Simulation summary

formula, symmetry, case, functional, remark, substitution energy [eV]
Co2B, I4/mcm, "point defect Sb(Co), 1 out of 16", DFT (PBEsol), -, 2.39
ZrTiSi2O8, Cm, "Nb substituting for Ti, 1 in 4", PET-OMat-S (machine-learned potential), -, 1.69
Sc2TiSnN, P4/mmm, "P substituting for N, 1 in 6", DFT (PBEsol), -, 2.51
Al5Mo, C2/c, "point defect Y(Mo), 1 out of 6", DFT (PBEsol), -, 1.22
MgCuSb, Cmc21, "Sn substituting for Sb, 1 in 8", r2SCAN meta-GGA, -, 0.32
Al5GaAs5Sb, Pm, "point defect Se(As) (site 5 of 5), 1 out of 20", HSE06 hybrid DFT, doubtful: it includes the strain energy of another functional's geometry, 0.76
Al6Rh5Ir, C2/m, "point defect Ge(Al) (next to 2 Ir and 6 Rh), 1 out of 18", r²SCAN+SOC, doubtful: it includes the strain energy of another functional's geometry, 2.13
stannite SnZnCu2Se4, -, "point defect Bi(Se), 1 out of 16", DFT (PBEsol), doubtful, 1.57
NiInO3, R3c, "point defect Cd(Ni), 1 out of 8", r2SCAN meta-GGA, doubtful: it includes the strain energy of another functional's geometry, 0.64
AlGa2Sr, Pnma, "point defect Sn(Al), 1 out of 8", MACE-MPA-0 (machine-learned potential), -, 0.01
ordered Sn0.25Ge0.375Si0.375, Amm2, "point defect Pb(Sn), 1 out of 8", HSE06 hybrid DFT, doubtful: it includes the strain energy of another functional's geometry, 0.67
nine-layer rhombohedral RuBaO3, -, "point defect Bi(Ba) (site 2 of 2), 1 out of 6", r²SCAN+SOC, doubtful: it includes the strain energy of another functional's geometry, 5.36
ordered In0.5Ga0.5Te, -, "point defect Zn(In) in a sheet, 1 out of 9", vdW-DF-cx, doubtful: it includes the strain energy of another functional's geometry, 0.91
Ta2O5, Cmmm, "point defect Fe(Ta), 1 out of 8", DFT (PBEsol), -, 7.93
ZnPd2PtSc4, R-3m, "point defect Hf(Sc) (14-fold site), 1 out of 16", MACE-MPA-0 (machine-learned potential), -, 0.47
VWS2Te2, P-6m2, "point defect In(V), 1 out of 4", PET-OMat-S (machine-learned potential), doubtful: it includes the strain energy of another functional's geometry, 2.71
L12 Ni3Mn, Pm-3m, "point defect Ti(Ni), 1 out of 24", PET-OMat-S (machine-learned potential), -, -0.49
Al4CuNiRu2, Cm, "point defect Co(Ni), 1 out of 4", r2SCAN meta-GGA, -, 0.36
ordered Sc0.5Ga0.5N, P3m1, "point defect Si(Ga), 1 out of 9", SevenNet-0 (machine-learned potential), -, -1.56
marcasite-type RuN2, -, "point defect Bi(Ru), 1 out of 8", BLYP, doubtful: it includes the strain energy of another functional's geometry, 2.79
akimotoite (MgSiO3), R-3, "Ge substituting for Mg, 1 in 8", HSE06 hybrid DFT, -, 6.06
Cu3BaO4, Cmmm, "point defect As(Cu) (site 2 of 2), 1 out of 12", r2SCAN meta-GGA, -, -0.24
Ga5InAs3Sb3, P1, "point defect Hg(Ga) (site 4 of 5), 1 out of 20", HSE06 hybrid DFT, doubtful, 1.31
Mg2YPt9, P4/mmm, "Ca substituting for Mg, 1 in 4", HSE06 hybrid DFT, -, 0.25